Calculations on the (0001) surface of PtNi2Cu3 (space group R-3m) (18.8 Å film) with DFT (r2SCAN) yield a density of states within about 0.2 eV of the Fermi level of 0.683 states/eV per atom, a spin polarisation near the Fermi level of -51.04 % and a largest spin moment on one atom of 0.776 μB.

Calculations on a neutral Rh-on-Pt antisite in Fe4RhPt (space group F-43m) (24-atom cell) with LDA (VWN) yield a density of states within about 0.4 eV of the Fermi level of 1.274 states/eV per atom, a spin polarisation near the Fermi level of 27.66 %, a net spin moment of the cell of 40.66 μB and a largest spin moment on one atom of 2.244 μB.